Computed values

Calculations on a Co-for-C substitution (CoC) in ZrC (zirconium monocarbide) [Fm-3m, cubic] with optB86b-vdW on r2SCAN geometries (remark: not checked against measurements) yield a heat of solution of cobalt (references: bulk Co, diamond-phase carbon) of 4.45 eV.
With HSE06 ΔSCF, we obtain for a Ga atom (bonded to 3 N at 1.95 to 1.99 Å and 1 Ga at 2.84 Å; 1.9 Å from the defect's centre; 6.0 Å into the GaN from the interface at the Ga face (0001) of GaN) at an N vacancy (charge 0; spin moment 1 μB; 6.0 Å into the GaN from the interface at the N face (000-1) of GaN) in a stack of GaN/Si3N4 heterostructure formed on the polar surfaces of GaN (remark: atoms' shifts narrowly missed their lab check; one small model of the interface; the mean of any spin-split line) a Ga 2p core-level shift (CLS) from the mean binding energy inside the GaN in the absence of the defect of -0.26 eV.
Calculations on the aqueous-phase hydrolysis of the Al-N linkage by H3O⁺ in the AlF2(H2O)-NHAl(OH)2(H2O) cluster representing AlN (microsolvated by 3 additional H2O, c(etchant) = 1 mol/L, bond hydrolysis) with ωB97M-V/SMD//B3LYP-D4 (remark: this method missed its lab check; includes the metal's uptake of water; the metal may hold too few waters; forms with a further bridge, which can be much lower, were left out) yield an electronic energy of the reactant complex relative to the isolated reactants of -130.4 kJ mol⁻¹, an electronic energy of the Al–N bond-breaking TS with respect to the isolated reactants of -54.8 kJ mol⁻¹ and an electronic energy ΔE of the product complex referenced to the free reactants of -180.1 kJ mol⁻¹.
Calculations on a bilayer of GaSe-type GaInS2 (S-Ga-In-S from the bottom) on SnSe2 in AbC AccA stacking (site order bottom to top, uppercase = anion, coherently strained layers) with LDA (remark: not checked against measurements) yield a vertical separation between the closest atomic planes of neighboring layers of 2.980 Å, an electrostatic potential of the top vacuum region relative to the bottom one of -284.5 mV, an in-plane rigid-layer mode frequency of 14.6 cm⁻¹ and an interlayer breathing mode frequency in the rigid-layer approximation of 28.6 cm⁻¹.
With PBEsol at r2SCAN's lattice, we obtain for the F–S complex (F_i–S_O) in alpha-quartz silicon dioxide [P3221, trigonal] (defect charge +1, C1 point symmetry) a length of the defect's F-S bond of 1.631 Å.
Calculations on In substituting for Al at the Σ5 (310)[001] symmetric tilt grain boundary in θ-CuAl2 (most stable site, one solute atom per 0.91 nm²) with r²SCAN yield a r_min(In–Al) measured from the solute of 2.79 Å, a r_min(In–Cu) measured from the solute of 2.92 Å, a q_Bader of the In solute of -0.14 e and a volume of the Voronoi polyhedron around the In solute of 18.5 Å^3.
Calculations on the gas-phase reaction WCl5 + Si(OSiH3)3 → WCl4 + SiCl(OSiH3)3 (second reactant: a molecular model of an E′ centre, which is a threefold Si with an unpaired electron; surface modeled: silica) with ωB97X-D3(BJ) yield a r(W–Cl) of the reacting bond in the first reactant of 2.30 Å, a Mayer bond index for the W-Cl bond that reacts in the first reactant of 1.10 and a Hirshfeld charge of W in the first reactant of 0.51 e.
Calculations on N on O's site next to Ta on Zr's site in monoclinic ZrO2 [P21/c] (charge 0, on the O site with 4 Zr at 2.15 to 2.27 Å, atom: Ta with 1 N at 1.98 Å and 6 O at 1.98 to 2.23 Å, part of the defect) with r2SCAN ΔSCF (remark: such values missed their lab check, which had only other elements; the frozen core may make Ta's shifts 10 to 20% too large) yield a Ta 4f core-level shift with respect to Ta_Zr in the +1 charge state of -0.82 eV, an initial-state contribution to the Ta 4f core-level shift relative to substitutional Ta on the Zr site in charge state +1 of -0.69 eV and a final-state contribution to the Ta 4f core-level shift relative to Ta on the Zr site in charge state +1 of -0.13 eV.
With RPBE//rev-vdW-DF2, we obtain for BH3 on Ru(10-15) + 2.4 Me-amd/nm² precoverage (1.69 nm² cell, Me-amd: N,N'-dimethylacetamidinate) (remark: the same calculation in rev-vdW-DF2 missed its lab check on clean surfaces) a binding energy to the surface (negative if bound) of -1.90 eV.
With r2SCAN molecular dynamics, we obtain for one impact of a neutral 50 eV Ar atom on pristine TiN(100) (incident at 55° from the normal, on a line that passes 1.89 Å from N at the top and 1.72 Å from Ti 0.2 Å below the top, slab at 0 K, depths below the host's highest atom, negative above it) (remark: one trajectory, not a mean) a ΔE_pot at 146.4 fs of 11.40 eV and a ΔE_pot at 228.9 fs of 11.34 eV.
Calculations on CH2CH2OH on Rh(111) in the presence of preadsorbed acac (1.9 ligands/nm²) (1.57 nm² cell, acac: acetylacetonate) with optB88-vdW//rev-vdW-DF2 (remark: the same calculation in rev-vdW-DF2 missed its lab check on clean surfaces; the clean surface's cell may differ in width) yield a change in E_ads with respect to the pristine surface (positive = less strongly bound) of -0.28 eV.
Calculations on the reaction CH3CH(CH3)OH* → CH3CH(CH2)OH* + H* on Ir(111) precovered with 2.5 Me-amd per nm² (1.61 nm² cell, Me-amd: N,N'-dimethylacetamidinate) with rev-vdW-DF2 (remark: this method missed its lab check on clean surfaces' barriers; any barrier to entering the layer is left out) yield an E_TS relative to the gas-phase reactant of 0.26 eV.